First-principles data

At the dielectric-dependent PBE0 level, amorphous Al0.6Ta0.4O1.9 on monolayer MoS2 (remark: a learned potential made the glass; this method failed its lab check) shows a theoretical gate dielectric bandgap of 6.488 eV. At the HSE06 + spin-orbit coupling level, In₀.₅Al₀.₃₇₅Ga₀.₁₂₅As/InAlP (93.75% In) on a (110) In₀.₉₃₇₅Al₀.₀₆₂₅P substrate shows a conduction band offset of In₀.₉₃₇₅Al₀.₀₆₂₅P with respect to In₀.₅Al₀.₃₇₅Ga₀.₁₂₅As of 0.004 eV, a valence band offset of In₀.₅Al₀.₃₇₅Ga₀.₁₂₅As with respect to In₀.₉₃₇₅Al₀.₀₆₂₅P of 0.299 eV, a theoretical band gap of In₀.₅Al₀.₃₇₅Ga₀.₁₂₅As of 1.222 eV and a theoretical band gap of In₀.₉₃₇₅Al₀.₀₆₂₅P of 1.525 eV.